Computed values

* silicon (100) surface, initially bare with p(2×2) buckled dimers, with 8.5 × 10¹⁴ Cl atoms/cm² adsorbed, 1.18 nm² cell: r²SCAN+rVV10 (remark: a rebuilt layer, which a real surface needn't reach) mean Bader charge before the modification (lifted surface Si bonded to 3 Cl of the added atoms) -0.36 e, mean Bader charge after the modification (lifted surface Si bonded to 3 Cl of the added atoms) 2.14 e
* GaN(0001) having three Ga–NH2 and one Ga–NH3 per four top-layer Ga atoms, with 8.6 Ga–NH2 per nm² then converted to Ga–F, 1.05 nm² cell: r²SCAN+rVV10 (remark: the polar slab has an unscreened field) mean Bader charge before the modification (surface Ga bonded to 1 F of the added atoms) 1.68 e, mean Bader charge after the modification (surface Ga bonded to 1 F of the added atoms) 1.78 e, mean length of the intact back bonds to N before the modification (surface Ga bonded to 1 F of the added atoms) 1.949 Å, mean length of the intact back bonds to N after the modification (surface Ga bonded to 1 F of the added atoms) 1.939 Å
* initially bare amorphous InGaZnO4, after adsorbing 7.7 HF per nm², 1.16 nm² cell: r²SCAN+rVV10 (remark: a rebuilt layer, which a real surface needn't reach; one patch of a glass that a learned potential made) mean Bader charge before the modification (surface Zn bonded to 1 F of the added atoms) 1.30 e, mean Bader charge after the modification (surface Zn bonded to 1 F of the added atoms) 1.38 e, mean length of the intact back bonds to O before the modification (surface Zn bonded to 1 F of the added atoms) 1.961 Å, mean length of the intact back bonds to O after the modification (surface Zn bonded to 1 F of the added atoms) 2.011 Å
* fluorinated α-Al2O3 (0001) slab, 15.3 bridging F per nm², 1.5 O per nm² replaced by 2 F each, 1.37 nm² cell: r²SCAN+rVV10 (remark: a rebuilt layer, which a real surface needn't reach) mean Bader charge before the modification (lifted surface Al bonded to 2 F of the added atoms) 2.62 e, mean Bader charge after the modification (lifted surface Al bonded to 2 F of the added atoms) 2.63 e, mean length of the intact back bonds to F before the modification (lifted surface Al bonded to 2 F of the added atoms) 1.845 Å, mean length of the intact back bonds to F after the modification (lifted surface Al bonded to 2 F of the added atoms) 1.881 Å
* AlN(10-10), with one F on each top Al and one H on each top N, after replacing 4.3 N per nm² by 3 F each, 0.93 nm² cell: r²SCAN+rVV10 (remark: a rebuilt layer, which a real surface needn't reach) mean Bader charge before the modification (surface Al bonded to 1 F of the added atoms) 2.52 e, mean Bader charge after the modification (surface Al bonded to 1 F of the added atoms) 2.54 e, mean length of the intact back bonds to N before the modification (surface Al bonded to 1 F of the added atoms) 1.887 Å, mean length of the intact back bonds to N after the modification (surface Al bonded to 1 F of the added atoms) 1.881 Å
* initially bare Pt(111), after adsorbing 5.0 O per nm², 0.80 nm² cell: r²SCAN+rVV10 (remark: r2SCAN+rVV10's magnetism here may be an artefact) mean Bader charge before the modification (surface Pt bonded to 1 O of the added atoms) -0.05 e, mean Bader charge after the modification (surface Pt bonded to 1 O of the added atoms) 0.24 e, mean length of the intact back bonds to Pt before the modification (surface Pt bonded to 1 O of the added atoms) 2.782 Å, mean length of the intact back bonds to Pt after the modification (surface Pt bonded to 1 O of the added atoms) 2.786 Å
* initially bare wurtzite ZnO(10-10), after adsorbing 1.5 HF per nm², 1.34 nm² cell: r²SCAN+rVV10 mean Bader charge before the modification (surface Zn bonded to 1 F of the added atoms) 1.24 e, mean Bader charge after the modification (surface Zn bonded to 1 F of the added atoms) 1.36 e, mean length of the intact back bonds to O before the modification (surface Zn bonded to 1 F of the added atoms) 1.888 Å, mean length of the intact back bonds to O after the modification (surface Zn bonded to 1 F of the added atoms) 1.980 Å
* OH-covered m-ZrO2(-111) with 4.5 nm⁻² bridge-bonded OH, after one-for-one Br-for-OH exchange of 3.0 OH nm⁻², 1.33 nm² cell: r²SCAN+rVV10 mean Bader charge before the modification (surface Zr bonded to 1 Br of the added atoms) 2.68 e, mean Bader charge after the modification (surface Zr bonded to 1 Br of the added atoms) 2.64 e, mean length of the intact back bonds to O before the modification (surface Zr bonded to 1 Br of the added atoms) 2.174 Å, mean length of the intact back bonds to O after the modification (surface Zr bonded to 1 Br of the added atoms) 2.156 Å
* initially bare Ru(10-10), after adsorbing 2.2 O per nm², 0.92 nm² cell: r²SCAN+rVV10 (remark: r2SCAN+rVV10's magnetism here may be an artefact) mean Bader charge before the modification (surface Ru bonded to 1 O of the added atoms) -0.04 e, mean Bader charge after the modification (surface Ru bonded to 1 O of the added atoms) 0.25 e, mean length of the intact back bonds to Ru before the modification (surface Ru bonded to 1 O of the added atoms) 2.633 Å, mean length of the intact back bonds to Ru after the modification (surface Ru bonded to 1 O of the added atoms) 2.653 Å
* β-Si3N4(0001) surface with initial F and NH coverages of 6.0 and 6.0 nm⁻², respectively, after uptake of 4.0 HF per nm², 1.50 nm² cell: r²SCAN+rVV10 (remark: a rebuilt layer, which a real surface needn't reach) mean Bader charge before the modification (surface N bonded to 1 H of the added atoms) -2.42 e, mean Bader charge after the modification (surface N bonded to 1 H of the added atoms) -2.04 e, mean length of the intact back bonds to Si before the modification (surface N bonded to 1 H of the added atoms) 1.728 Å, mean length of the intact back bonds to Si after the modification (surface N bonded to 1 H of the added atoms) 1.686 Å
* rearranged bare monoclinic HfO2(001) after replacement of 5.7 O/nm² with 2 Cl each, 1.05 nm² cell: r²SCAN+rVV10 (remark: a rebuilt layer, which a real surface needn't reach) mean Bader charge before the modification (surface Hf bonded to 2 Cl of the added atoms) 2.66 e, mean Bader charge after the modification (surface Hf bonded to 2 Cl of the added atoms) 2.66 e, mean length of the intact back bonds to O before the modification (surface Hf bonded to 2 Cl of the added atoms) 2.114 Å, mean length of the intact back bonds to O after the modification (surface Hf bonded to 2 Cl of the added atoms) 2.061 Å
* HBr-adsorbed bixbyite In2O3(111) (10.1 HBr/nm², initially bare), 1.78 nm² cell: r²SCAN+rVV10 (remark: a rebuilt layer, which a real surface needn't reach) mean Bader charge before the modification (surface In bonded to 1 Br of the added atoms) 1.90 e, mean Bader charge after the modification (surface In bonded to 1 Br of the added atoms) 1.91 e, mean length of the intact back bonds to O before the modification (surface In bonded to 1 Br of the added atoms) 2.158 Å, mean length of the intact back bonds to O after the modification (surface In bonded to 1 Br of the added atoms) 2.183 Å
* clean Ag(100) surface after uptake of 18.1 Br atoms/nm², 1.33 nm² cell: r²SCAN+rVV10 (remark: a rebuilt layer, which a real surface needn't reach) mean Bader charge before the modification (lifted surface Ag bonded to 4 Br of the added atoms) -0.02 e, mean Bader charge after the modification (lifted surface Ag bonded to 4 Br of the added atoms) 0.47 e, mean length of the intact back bonds to Ag before the modification (lifted surface Ag bonded to 4 Br of the added atoms) 2.883 Å, mean length of the intact back bonds to Ag after the modification (lifted surface Ag bonded to 4 Br of the added atoms) 2.971 Å
* hydroxylated rutile SnO2(110), with 4.7 terminal OH and 4.7 bridging OH per nm², after replacing 4.7 OH per nm² by Cl, 1.29 nm² cell: r²SCAN+rVV10 (remark: sensitive to the slab's thickness) mean Bader charge before the modification (surface Sn bonded to 1 Cl of the added atoms) 2.60 e, mean Bader charge after the modification (surface Sn bonded to 1 Cl of the added atoms) 2.53 e, mean length of the intact back bonds to O before the modification (surface Sn bonded to 1 Cl of the added atoms) 2.078 Å, mean length of the intact back bonds to O after the modification (surface Sn bonded to 1 Cl of the added atoms) 2.076 Å
* TiO2(110) (rutile, initially clean) + 7.8 HCl(ads) per nm², 1.15 nm² cell: r²SCAN+rVV10 (remark: a rebuilt layer, which a real surface needn't reach; sensitive to the slab's thickness) mean Bader charge before the modification (surface O bonded to 1 H of the added atoms) -1.04 e, mean Bader charge after the modification (surface O bonded to 1 H of the added atoms) -1.21 e, mean length of the intact back bonds to Ti before the modification (surface O bonded to 1 H of the added atoms) 1.817 Å, mean length of the intact back bonds to Ti after the modification (surface O bonded to 1 H of the added atoms) 1.952 Å
* initially bare Si0.5Ge0.5(100), with buckled dimers (p(2×2)), after adsorbing 6.5 Br per nm², 1.23 nm² cell: r²SCAN+rVV10 (remark: one random arrangement of the alloy) mean Bader charge before the modification (surface Ge bonded to 1 Br of the added atoms) 0.03 e, mean Bader charge after the modification (surface Ge bonded to 1 Br of the added atoms) 0.26 e, mean length of the intact back bonds to Ge, Si before the modification (surface Ge bonded to 1 Br of the added atoms) 2.488 Å, mean length of the intact back bonds to Ge, Si after the modification (surface Ge bonded to 1 Br of the added atoms) 2.439 Å
* clean Ir(100) surface after uptake of 6.8 H atoms/nm², 1.18 nm² cell: r²SCAN+rVV10 mean Bader charge before the modification (surface Ir bonded to 1 H of the added atoms) -0.06 e, mean Bader charge after the modification (surface Ir bonded to 1 H of the added atoms) 0.03 e, mean length of the intact back bonds to Ir before the modification (surface Ir bonded to 1 H of the added atoms) 2.673 Å, mean length of the intact back bonds to Ir after the modification (surface Ir bonded to 1 H of the added atoms) 2.680 Å
* HCl-adsorbed bixbyite Y2O3(111) (0.5 HCl/nm², initially bare), 1.94 nm² cell: r²SCAN+rVV10 mean Bader charge before the modification (surface Y bonded to 1 Cl of the added atoms) 2.18 e, mean Bader charge after the modification (surface Y bonded to 1 Cl of the added atoms) 2.21 e, mean length of the intact back bonds to O before the modification (surface Y bonded to 1 Cl of the added atoms) 2.231 Å, mean length of the intact back bonds to O after the modification (surface Y bonded to 1 Cl of the added atoms) 2.265 Å
* initially bare Mo(110), after adsorbing 10.7 H per nm², 0.84 nm² cell: r²SCAN+rVV10 mean Bader charge before the modification (surface Mo bonded to 2 H of the added atoms) -0.07 e, mean Bader charge after the modification (surface Mo bonded to 2 H of the added atoms) 0.27 e, mean length of the intact back bonds to Mo before the modification (surface Mo bonded to 2 H of the added atoms) 2.695 Å, mean length of the intact back bonds to Mo after the modification (surface Mo bonded to 2 H of the added atoms) 2.706 Å
* clean Al(100) surface after uptake of 25.1 F atoms/nm², 1.27 nm² cell: r²SCAN+rVV10 (remark: a rebuilt layer, which a real surface needn't reach) mean Bader charge before the modification (lifted surface Al bonded to 6 F of the added atoms) 0.00 e, mean Bader charge after the modification (lifted surface Al bonded to 6 F of the added atoms) 2.65 e, mean length of the intact back bonds to Al before the modification (lifted surface Al bonded to 6 F of the added atoms) 2.820 Å, mean length of the intact back bonds to Al after the modification (lifted surface Al bonded to 6 F of the added atoms) 2.820 Å
* F adsorbed on clean InP(110), coverage 8.2 nm⁻², 1.47 nm² cell: r²SCAN+rVV10 (remark: a rebuilt layer, which a real surface needn't reach) mean Bader charge before the modification (surface In bonded to 1 F of the added atoms) 0.90 e, mean Bader charge after the modification (surface In bonded to 1 F of the added atoms) 1.22 e, mean length of the intact back bonds to P before the modification (surface In bonded to 1 F of the added atoms) 2.538 Å, mean length of the intact back bonds to P after the modification (surface In bonded to 1 F of the added atoms) 2.557 Å
* clean Cu(100) surface after uptake of 7.9 N atoms/nm², 1.01 nm² cell: r²SCAN+rVV10 mean Bader charge before the modification (surface Cu bonded to 2 N of the added atoms) -0.02 e, mean Bader charge after the modification (surface Cu bonded to 2 N of the added atoms) 0.53 e, mean length of the intact back bonds to Cu before the modification (surface Cu bonded to 2 N of the added atoms) 2.499 Å, mean length of the intact back bonds to Cu after the modification (surface Cu bonded to 2 N of the added atoms) 2.577 Å
* clean Ni(111) surface after uptake of 1.6 H atoms/nm², 0.62 nm² cell: r²SCAN+rVV10 mean Bader charge before the modification (surface Ni bonded to 1 H of the added atoms) -0.04 e, mean Bader charge after the modification (surface Ni bonded to 1 H of the added atoms) 0.04 e, mean length of the intact back bonds to Ni before the modification (surface Ni bonded to 1 H of the added atoms) 2.446 Å, mean length of the intact back bonds to Ni after the modification (surface Ni bonded to 1 H of the added atoms) 2.456 Å
* initially bare RuAl(110), after adsorbing 16.0 S per nm², 1.00 nm² cell: r²SCAN+rVV10 (remark: a rebuilt layer, which a real surface needn't reach; r2SCAN+rVV10's magnetism here may be an artefact) mean Bader charge before the modification (lifted surface Al bonded to 3 S of the added atoms) 1.72 e, mean Bader charge after the modification (lifted surface Al bonded to 3 S of the added atoms) 2.21 e, mean length of the intact back bonds to Ru before the modification (lifted surface Al bonded to 3 S of the added atoms) 2.578 Å, mean length of the intact back bonds to Ru after the modification (lifted surface Al bonded to 3 S of the added atoms) 2.652 Å
* initially bare MgO(100), after adsorbing 5.7 HCl per nm², 1.41 nm² cell: r²SCAN+rVV10 (remark: a rebuilt layer, which a real surface needn't reach) mean Bader charge before the modification (surface O bonded to 1 H of the added atoms) -1.74 e, mean Bader charge after the modification (surface O bonded to 1 H of the added atoms) -1.52 e, mean length of the intact back bonds to Mg before the modification (surface O bonded to 1 H of the added atoms) 2.104 Å, mean length of the intact back bonds to Mg after the modification (surface O bonded to 1 H of the added atoms) 2.140 Å
* initially clean, siloxane-terminated α-quartz SiO2(0001) surface after adsorption of 0.7 HBr molecules per nm², 1.44 nm² cell: r²SCAN+rVV10 (remark: a rebuilt layer, which a real surface needn't reach) mean Bader charge before the modification (surface Si bonded to 1 Br of the added atoms) 3.35 e, mean Bader charge after the modification (surface Si bonded to 1 Br of the added atoms) 3.25 e, mean length of the intact back bonds to O before the modification (surface Si bonded to 1 Br of the added atoms) 1.607 Å, mean length of the intact back bonds to O after the modification (surface Si bonded to 1 Br of the added atoms) 1.611 Å
* originally bare (010) face of alpha-MoO3 with 10.8 oxygen atoms removed per square nanometer and 2 F put in place of each, 1.29 nm² cell: r²SCAN+rVV10 (remark: a rebuilt layer, which a real surface needn't reach; the slab may be too thin) mean Bader charge before the modification (surface Mo bonded to 2 F of the added atoms) 2.80 e, mean Bader charge after the modification (surface Mo bonded to 2 F of the added atoms) 2.88 e, mean length of the intact back bonds to O before the modification (surface Mo bonded to 2 F of the added atoms) 1.965 Å, mean length of the intact back bonds to O after the modification (surface Mo bonded to 2 F of the added atoms) 1.961 Å
* 1L MoS2, adsorbed oxygen at an areal density of 11.5 atoms/nm², 1.40 nm² cell: r²SCAN+rVV10 (remark: a rebuilt layer, which a real surface needn't reach) mean Bader charge before the modification (surface S bonded to 4 O of the added atoms) -0.66 e, mean Bader charge after the modification (surface S bonded to 4 O of the added atoms) 3.96 e